Within RPBE, substitutional Ni on the Al sublattice at the Σ9 (221)/[1-10] STGB in CsCl-type RuAl (one solute atom per 0.80 nm²) (remark: not checked against measurements) is found to have a min E$_{seg}$ vs. substitutional solute in bulk RuAl (E$_{seg}$ < 0: segregation favored) of -0.22 eV.
Ta substituting for Al at the coincidence interface of RuAl(110) with Ti-terminated TiN(111) (one solute atom per 1.64 nm², matched at 13:21 surface cells, rotated by 11.3°, TiN strained by 1.7% and -1.2%) was studied in DFT-PBEsol (remark: not checked against measurements; an idealized interface, with no sites tried inside the TiN), where its min E$_{seg}$ vs. substitutional solute in bulk RuAl (E$_{seg}$ < 0: segregation favored) equals 0.02 eV.